Simulation summary

Formula  Symmetry  System  Method  Remark  Energy relative to the Cm ordering with 54% unlike pairs [meV/atom]
Cu2CaSiSe3Te  Cm, No. 8  Cm-ordered, unlike-pair fraction 44%  rMS-RPBEl  doubtful: it includes the strain energy of another functional's geometry  6.584
Hg2CdZn2Se2Te3  P1, No. 1  P1-ordered, unlike-pair fraction 59%  r2SCAN0  doubtful: it includes the strain energy of another functional's geometry  0.217
GaSc2YN4  P1, No. 1  P1-ordered, unlike-pair fraction 50%  TM  doubtful: it includes the strain energy of another functional's geometry  10.66